crystal	space group	system	theory	remark	result
rhombohedral SrGaB2O6	R-3, no. 148	-	r2SCAN+D4	-	D(E) averaged from about 0.2 eV below to about 0.2 eV above EF 0.716 states/eV per atom
orthorhombic WRuIrRh	Pmmm, no. 47	in the unit cell of WRuIrCo	r2SCAN	-	D(E) averaged from about 0.2 eV below to about 0.2 eV above EF 0.396 states/eV per atom; mean carrier speed at the Fermi energy 6.423 10⁵ m/s; Drude plasma energy ħω_p averaged over directions 6.127 eV; ⟨ρλ⟩ (orientational average) 10.26 10⁻¹⁶ Ω m²
orthorhombic AuCu2Sn	Amm2, no. 38	-	PBEsol	-	D(E) averaged from about 0.2 eV below to about 0.2 eV above EF 0.261 states/eV per atom; arithmetic mean of the Voigt and Reuss shear moduli 23.49 GPa; Hill-averaged Young's modulus 66.15 GPa; polycrystalline Poisson's ratio ν (Hill average) 0.408; longitudinal sound speed in the polycrystalline material 3.588 km/s; speed of sound (shear waves, polycrystal) 1.414 km/s
Fe3PtN	Pm-3m	-	TPSS	-	D(E) averaged from about 0.2 eV below to about 0.2 eV above EF 0.750 states/eV per atom; degree of spin polarisation around EF -68.05 %; maximum local spin moment 2.575 μB
Ba2AuCu	P4/mmm	-	r2SCAN+D3(BJ)	-	D(E) averaged from about 0.2 eV below to about 0.2 eV above EF 0.853 states/eV per atom
trigonal Zr2HfC2N	P-3m1, no. 164	-	r2SCAN	-	D(E) averaged from about 0.2 eV below to about 0.2 eV above EF 0.164 states/eV per atom; Drude plasma energy ħω_p averaged over directions 5.322 eV; Drude ħω_p (ab-plane component) 5.737 eV; bare c-axis plasma frequency ωp,c 4.375 eV; ⟨ρλ⟩ (orientational average) 16.02 10⁻¹⁶ Ω m²; basal-plane resistivity scaling figure of merit (ρ0λ) 13.80 10⁻¹⁶ Ω m²
tetragonal VAu	P4/mmm, no. 123	-	PBEsol	-	D(E) averaged from about 0.2 eV below to about 0.2 eV above EF 1.223 states/eV per atom; mean carrier speed at the Fermi energy 3.543 10⁵ m/s; arithmetic mean of the Voigt and Reuss shear moduli 77.23 GPa; Hill-averaged Young's modulus 205.5 GPa; second-order elastic constant C11 319.0 GPa; second-order elastic constant C12 107.7 GPa
tetragonal Hf2Nb2CN3	P4/mmm, no. 123	-	HSE06	-	D(E) averaged from about 0.2 eV below to about 0.2 eV above EF 0.337 states/eV per atom
hexagonal TaSiC2	P63mc, no. 186	-	HSE06	-	D(E) averaged from about 0.2 eV below to about 0.2 eV above EF 0.289 states/eV per atom
tetragonal ScSnTe	P4/nmm, no. 129	-	PBEsol+SOC	-	D(E) averaged from about 0.2 eV below to about 0.2 eV above EF 0.512 states/eV per atom
In2Au2Ag	P-3m1	-	HSE06	-	D(E) averaged from about 0.2 eV below to about 0.2 eV above EF 0.217 states/eV per atom
Ru2AlSi	Fm-3m	-	HSE06	-	D(E) averaged from about 0.2 eV below to about 0.2 eV above EF 0.217 states/eV per atom; mean carrier speed at the Fermi energy 10.47 10⁵ m/s
orthorhombic TaW5	Cmmm, no. 65	P = 3 GPa	PBEsol	-	D(E) averaged from about 0.2 eV below to about 0.2 eV above EF 0.377 states/eV per atom
monoclinic MnFe2Ni3	P2/m, no. 10	-	r2SCAN	doubtful: it relaxed to a cell whose proportions differ from the given one's by over 8%	D(E) averaged from about 0.2 eV below to about 0.2 eV above EF 0.545 states/eV per atom; degree of spin polarisation around EF -51.67 %; maximum local spin moment 3.643 μB
Hf2Te	I4/mmm	-	r2SCAN	-	D(E) averaged from about 0.2 eV below to about 0.2 eV above EF 0.638 states/eV per atom; mean carrier speed at the Fermi energy 5.224 10⁵ m/s; Drude plasma energy ħω_p averaged over directions 4.848 eV; Drude ħω_p (ab-plane component) 4.644 eV; bare c-axis plasma frequency ωp,c 5.232 eV; ⟨ρλ⟩ (orientational average) 12.38 10⁻¹⁶ Ω m²
tetragonal TiVN	P4/mmm, no. 123	-	PBEsol	-	D(E) averaged from about 0.2 eV below to about 0.2 eV above EF 0.778 states/eV per atom; mean carrier speed at the Fermi energy 2.821 10⁵ m/s; arithmetic mean of the Voigt and Reuss shear moduli 86.69 GPa; Hill-averaged Young's modulus 232.7 GPa; second-order elastic constant C11 344.9 GPa; second-order elastic constant C12 158.9 GPa
Na2Cu2SnTe4	C2/m	-	HSE06	-	D(E) averaged from about 0.2 eV below to about 0.2 eV above EF 0.236 states/eV per atom
hexagonal niobium(II) sulfide	P-6m2, no. 187	-	rSCAN	-	D(E) averaged from about 0.2 eV below to about 0.2 eV above EF 0.605 states/eV per atom; mean carrier speed at the Fermi energy 5.745 10⁵ m/s
cubic Fe2Rh	Fd-3m, no. 227	-	r2SCAN+SOC	-	D(E) averaged from about 0.2 eV below to about 0.2 eV above EF 1.007 states/eV per atom; maximum local spin moment 2.873 μB; magnitude of the largest atomic orbital magnetic moment 0.096 μB
tetragonal Au2AgZn	P4/mmm, no. 123	-	LDA	-	D(E) averaged from about 0.2 eV below to about 0.2 eV above EF 0.252 states/eV per atom
tetragonal VCo2Zn	P4/mmm, no. 123	-	SCAN	-	D(E) averaged from about 0.2 eV below to about 0.2 eV above EF 1.030 states/eV per atom; mean carrier speed at the Fermi energy 1.891 10⁵ m/s
hexagonal LaIr3Cu2	P6/mmm, no. 191	-	r2SCAN	-	D(E) averaged from about 0.2 eV below to about 0.2 eV above EF 0.736 states/eV per atom; Drude plasma energy ħω_p averaged over directions 3.502 eV; Drude ħω_p (ab-plane component) 3.485 eV; bare c-axis plasma frequency ωp,c 3.538 eV; ⟨ρλ⟩ (orientational average) 15.15 10⁻¹⁶ Ω m²; basal-plane resistivity scaling figure of merit (ρ0λ) 16.69 10⁻¹⁶ Ω m²
rhombohedral Hf2SnN	R3m, no. 160	-	HSE06	-	D(E) averaged from about 0.2 eV below to about 0.2 eV above EF 0.299 states/eV per atom; mean carrier speed at the Fermi energy 7.691 10⁵ m/s
BaRhSi3	I4mm	-	WC	-	D(E) averaged from about 0.2 eV below to about 0.2 eV above EF 0.385 states/eV per atom